Calculated properties

When a Hf atom (bonded to 6 O at 2.01 to 2.22 Å; 4.2 Å from the defect's centre; 1.5 Å into the amorphous HfO2 from the interface) at interstitial O (charge -2; 0.3 Å into the amorphous SiO2 from the interface) in a stack of non-crystalline HfO$_2$ layer over a non-crystalline SiO$_2$ underlayer is calculated with HSE06 (remark: one small model of the interface; includes a wider rearrangement of the stack; atoms move off their sites), the net charge on Hf from ground-state IAO population analysis is 1.59 e.